- Fe2P-type Pt2Ge (10-10) surface, 5.9 Å thin film: PBE work function φ 5.0 eV
- trigonal WSSe [P-3m1], sheet, 2 layers thick: HSE06 conduction band minimum below the vacuum level 3.2 eV
- alpha-germanium telluride [R3m], neutral oxygen in an interstitial position (O_{i}), 32-atom cell, Ge-rich growth conditions: r2SCAN (remark: doubtful: it includes the strain energy of another functional's geometry) formation enthalpy -0.7 eV
- orthorhombic In3PAsSb (010) surface [Imm2], 10.9 Å thin film: HSE06 theoretical E_g 1.2 eV